Simulation summary

Within rev-vdW-DF2, the Al(CH3CH(CH2)CH3)2Cp adsorbate on the (110) face of CoAl terminated by aluminum and cobalt (remark: this method missed its lab check) is found to have a ΔEf (reference: Al(CH3CH(CH2)CH3)2Cp gas) of -3.00 eV and a formation energy relative to Al(s), CH4(g) and H2(g) of 7.89 eV.
O on the S site complexed with W on the Mo site (O(S)–W(Mo)) in 2H-molybdenum disulphide (2H polytype, at the measured lattice, charge 0, Cs symmetry, atom: the defect's O, with 1 W and 2 Mo as neighbours) was studied in DFT-r2SCAN, where its on-site IFC along the stiffest principal axis (rest of the lattice fixed) equals 16.6 eV/Å², its intermediate principal value of the onsite force-constant tensor Φii (all other atoms clamped) equals 13.4 eV/Å² and its smallest eigenvalue of the on-site force-constant matrix with all other atoms held fixed equals 12.6 eV/Å².
Ag at the Σ13 (320)[001] symmetric tilt grain boundary in fcc Cu (substituting for Cu 1.7 Å from the boundary plane, one solute atom per 0.69 nm²) was studied in DFT-r2SCAN (remark: this method missed its lab check), where its segregation energy ΔE_seg from a bulk Cu substitutional site (negative if bound) equals -0.33 eV.
Within transition-state theory on RPBE//r²SCAN+rVV10, the reaction SiH3CH3(g) → SiH2CH3* + H* (dissociative adsorption) at the two atoms of one dimer (bare Si and bare Si) on clean Si(001)-2×1, with one Ge atom in the nearest like top site that isn't bonded to the site (2.36 nm² cell) (remark: r2SCAN+rVV10 missed its lab check on barriers) is found to have a log10 r (r in s⁻¹ per free site), from the gas phase at 1 Torr and 400 °C of -0.8, a log10 r (r in s⁻¹ per free site), from the gas phase at 1 Torr and 600 °C of -0.1, a log10 r (r in s⁻¹ per free site), from the gas phase at 1 Torr and 800 °C of 0.4 and a log10 r (r in s⁻¹ per free site), from the gas phase at 1 Torr and 1000 °C of 0.7.
Within scalar-relativistic r²SCAN, an isolated pair of neutral Pd and Ba atoms (lowest electronic state found, spin-unrestricted) is found to have a N↑ − N↓ at 0.9 Å separation of 0.00, a N↑ − N↓ at 1 Å separation of 0.00, a N↑ − N↓ at 1.1 Å separation of 0.00, a N↑ − N↓ at 1.2 Å separation of 0.00, a N↑ − N↓ at 1.3 Å separation of 0.00 and a N↑ − N↓ at 1.4 Å separation of 0.00.
Within r²SCAN+rVV10, a surface O atom (bonded to 2 Al, and to Ti of the adsorbate; level with the adsorbate-free surface's top heavy atom) beside the adsorbed product of the step O-H* + Ti(OiPr)4 → O-Ti(OiPr)3* + iPrOH on hydroxyl-covered (0001) face of alpha-Al2O3 bearing 15.3 bridged OH groups per square nanometre (surface coverage 0.73 nm⁻²) (remark: the product may have lower forms) is found to have a d_min(O–Al) of 1.81 Å, a longest O–Al bond length of 1.92 Å and an O–Ti(ads) bond length of 1.87 Å.
Pt at a substitutional site (Pt(C)) in cubic diamond (carbon) (charge state +2, free-carrier scattering neglected) was studied in HSE06 (partly with r²SCAN force constants) + T-matrix and Boltzmann transport (remark: the same calculation in r2SCAN missed its lab check on dopants that give free carriers; from a small supercell, whose images affect the defect strongly), where its κph (T = 300 K, n_def = 1 × 10¹⁷ cm⁻³) equals 2580 W/m·K, its lattice thermal conductivity at 300 K for a defect concentration of 1 × 10¹⁸ cm⁻³ equals 2390 W/m·K, its lattice thermal conductivity at 300 K for a defect concentration of 1 × 10¹⁹ cm⁻³ equals 1630 W/m·K, its phononic thermal conductivity at 300 K with 1 × 10²⁰ defects per cubic centimeter equals 515 W/m·K and its 300 K lattice thermal conductivity at a defect density of 1E21 cm-3 equals 98.1 W/m·K.
Within r²SCAN+rVV10, (1-ethyl-1,4-cyclohexadiene)(ethylbenzene)ruthenium adsorbed on a full inhibitor layer of aniline (bound by aniline → C6H6N* + ½ H2; 1.9 per nm²), less one molecule per cell, on clean Ru(0001) (surface cell area 1.57 nm²) is found to have an interatomic distance of the closest molecule–surface ruthenium–ruthenium pair of 2.40 Å, a z(Ru, precursor) − z(top heavy atom, undisturbed layer) of -0.4 Å and a net Bader charge of the adsorbed molecule of -0.58 e.
the aqueous cleavage of the Si-N bond of Si(NHSiH3)3-NH2 (a cluster model of silicon nitride) by HCl (3 further explicit waters, etchant at 1 mol/L, its parts already together, associative path) was studied in PBE0-D3(BJ)/SMD//B3LYP-D4 (remark: this method missed its lab check; ωB97M-V's Si-N barriers are far below those from measured etch rates), where its Gibbs free energy of activation ΔG‡ at 25 °C for the greatest climb from the reactants or any previously reached minimum equals 64.8 kJ/mol and its base-10 logarithm of the per-bond Eyring rate in s⁻¹ at 25 °C and a pre-associated etchant concentration of 1 mol L⁻¹ equals 1.4.
Within PBE0-D3(BJ)//ωB97X-D3(BJ), the gas-phase ion-pair formation e⁻ + Co(CO)2(NO)(N2) → Co(CO)(NO)(N2)⁻ + CO⁺ + e⁻ (remark: not checked against measurements; the double hybrid and the other functionals disagree) is found to have a thermochemical reaction threshold ΔE(0 K) of 13.85 eV.
Within r²SCAN with spin–orbit coupling + Boltzmann transport with a constant mean free path, hexagonal S1 Sn3 Zr5 (P63/mcm) (relaxed using the r2SCAN functional) (remark: not checked against measurements) is found to have a transverse Lorentz-force magnetoresistance Δρ/ρ (mean over three axes, B × MFP = 100 T nm) of 2.1 %, a transverse Lorentz-force magnetoresistance Δρ/ρ (mean over three axes, B × MFP = 1000 T nm) of 52 %, an orbital contribution to the longitudinal magnetoresistance at Bλ = 100 T nm, averaged over x, y and z of 1.0 % and an orbital contribution to the longitudinal magnetoresistance at Bλ = 1000 T nm, averaged over x, y and z of 21 %.
Within r²SCAN+rVV10, a free-standing (110) film of 8 cation layers cut from monoclinic (P21/c) Hf0.5Zr0.5O2 (Hf and Zr in alternate planes, with 1 × (O replaced by NH) on each face per 38 Å² cell) (remark: not checked against measurements; sensitive to the arrangement of H) is found to have an abs(E_vac(top face) − E_vac(bottom face)) of 0.05 eV and an ionization potential change ΔI compared with the bare slab (bulk valence band top to vacuum level, both faces averaged) of -0.27 eV.
Within DFT-r2SCAN, an O atom (of a hydroxyl; neighbours Ga at 1.90 Å (which has 4 O), Zn at 2.07 Å (5 O), In at 2.52 Å (5 O); H at 0.972 Å; 0.97 Å from the defect) at interstitial H (charge -1; as a hydroxyl; nearest metals Ga at 2.5 Å, Zn at 2.5 Å, Ga at 2.9 Å, Zn at 2.9 Å and Zn at 3.2 Å) in amorphous InGaZnO4 of low density (4.75 g/cm³) (remark: not checked against measurements; a learned potential made the glass; metals trap two of the electrons, and in HSE06 such forms are almost never as stable as charge +1; includes a lasting rearrangement of the glass; without the cell's charged background, about 0.2 eV higher per unit of positive charge; with the core hole its sign may differ) is found to have an O 1s binding energy shift in the initial-state approximation, relative to the O mean in the pristine film of 0.69 eV and a defect-induced initial-state shift in the O 1s binding energy of the same atom of 0.79 eV.
Within r²SCAN+rVV10, the etch step (*Si)2(*SiH)SiH + H(g) → (*Si)(*SiH)SiH2 + *Si (H• breaking the Si-Si back bond; doped with P; P in place of a subsurface Si, two bonds from the site) on (2×1)-reconstructed Si(100) surface with each dimer atom capped by a single H (cell area 1.18 nm²) (remark: a state is metallic, and so sensitive to the k-mesh; for very heavy doping, and the dopant's effect is uncertain by about 0.1 eV) is found to have a ΔE_ZPE for forming the product from the separated reactants of 0.19 eV.
Pca2₁ ZrO2 with 3.12% Sr on cation sites, compensated by vacancies on 1.56% of O sites ((111) epitaxial film, biaxial strain of 0%, alloy modelled by one Zr31SrO63 SQS, spatially uniform switching by oxygen transit through the metal planes, via Pbcm) was studied in DFT-r2SCAN (remark: the same calculation in r2SCAN+rVV10 missed its lab check; real films switch at far lower fields), where its theoretical intrinsic coercivity from the steepest slope of the polarization-reversal path, forward equals 16.1 MV/cm and its intrinsic coercive field for backward switching, from the steepest slope of the energy path equals 15.1 MV/cm.
SiCl2F2/C49-TiSi2(021) (Si-terminated, a < c < b) was studied in r²SCAN+rVV10//rev-vdW-DF2 (remark: the same calculation in rev-vdW-DF2 missed its lab check on binding energies), where its Gibbs adsorption energy within the harmonic approximation at 200 °C and 10 Pa equals 0.89 eV, its Gibbs adsorption energy within the harmonic approximation at 300 °C and 10 Pa equals 1.13 eV and its Gibbs adsorption energy within the harmonic approximation at 400 °C and 10 Pa equals 1.36 eV.
Within ωB97M-V//ωB97X-D3(BJ), the gas-phase dissociative ionization e⁻ + BCl3(NMe3) → BCl3 + NMe3⁺ + 2 e⁻ (remark: not checked against measurements) is found to have a thermochemical reaction threshold ΔE(0 K) of 9.06 eV.
Within DFT (LDA), (Al, P) co-doped anatase TiO2 (1 Al_Ti + 1 P_Ti in 16 f.u.) (minimum-energy configuration among those examined, symmetry P1, at zero applied stress, ideal anatase axes ordered a ≤ b) (remark: not checked against measurements; one mode may be slightly unstable) is found to have a lattice parameter a of 3.689 Å, a b-axis length of 3.750 Å, a c lattice parameter of 9.552 Å, a V per formula unit of 33.03 Å3 and a largest deviation of α, β or γ from 90° of 0.3 °.
P on the O site (P(O)) in alpha-quartz germania (P3121) was studied in DFT-r2SCAN, where its nearest-neighbour distance dNN of P (neighbour: O), charge +1 equals 1.63 Å, its distance of the P atom from the lattice site, charge +1 equals 1.01 Å, its nearest-neighbour distance dNN of P (neighbour: Ge), charge 0 equals 2.22 Å, its distance of the P atom from the lattice site, charge 0 equals 0.72 Å, its nearest-neighbour distance dNN of P (neighbour: Ge), charge -1 equals 2.19 Å and its distance of the P atom from the lattice site, charge -1 equals 0.83 Å.
Be-doped monoclinic ZrO2 (P21/c) with Be on 9.38% of cation sites and charge-compensating vacancies on 4.69% of O sites (no applied stress, one SQS realization with cell contents Zr29Be3O61) was studied in DFT-r2SCAN, where its mean static relative permittivity at constant strain equals 18.6, its minimum principal value of the static relative permittivity tensor at fixed strain equals 16.4, its intermediate principal static dielectric constant at constant strain equals 19.3 and its largest principal static dielectric constant at fixed strain equals 20.0.
Within r²SCAN+rVV10, one Al atom on free-standing pristine monolayer MoS2 in the 1H phase, under 6% biaxial tension (at its final position after adsorption) (remark: the spin state depends on the k-mesh) is found to have a site-projected moment of Al (Hirshfeld scheme) of 0.01 μB and a total magnetisation of 1 μB.
SiHF2(ads) → SiF2(ads) + H(ads) on Si-terminated Mo3Si(110) was studied in rev-vdW-DF2 (remark: not checked against measurements), where its surface reaction energy ΔE, each adsorbate in its own cell equals 0.34 eV.
Mg on the In site complexed with an In-site vacancy (Mg(In)–V(In)) in c-indium(III) oxide (charge -1, spin 1/2, on the In site with 6 O at a mean 2.18 Å and the In site with 6 O at a mean 2.19 Å, about C1 symmetry, nucleus: In with 6 O at 2.11 to 2.47 Å, 2.47 Å from the atom with the most spin) was studied in r²SCAN on HSE06 geometries, where its indium-115 quadrupole coupling constant eQV_zz/h equals 274 MHz and its Voronoi spin population of the atom equals -0.002 electrons.
Within PBE0-D3(BJ)//ωB97X-D3(BJ), the gas-phase oxidative addition Ru(dmbd)(CO)2 + H2 → RuH2(dmbd)(CO)2 (dmbd: 2,3-dimethylbutadiene) (remark: the same calculation in ωB97M-V missed its lab check on transition metals' reaction enthalpies; a species has a lower, rearranged form; the path may end in a higher isomer of the product) is found to have a ΔH_rxn at 298 K of -51.6 kJ/mol.